Computed values

At the HSE06+D3 level, SnSe2 [I-42d] shows a net magnetic moment μ of 0.00 Bohr magnetons per atom.